- cubic Ti6PdBi [Pm-3], Pb at the Bi position, substitution level 1/4: r²SCAN+SOC electronic DOS in a window of about ±0.4 eV centered on the Fermi energy 1.021 states/eV per atom
- rhombohedral CoTeS2 [R-3m]: HSE12s electronic DOS in a window of about ±0.4 eV centered on the Fermi energy 0.215 states/eV per atom
- MgZrGa2 [P4/mmm]: LDA electronic DOS in a window of about ±0.4 eV centered on the Fermi energy 0.322 states/eV per atom
- tetragonal MgLa2 [I4/mmm]: r²SCAN-L electronic DOS in a window of about ±0.4 eV centered on the Fermi energy 1.270 states/eV per atom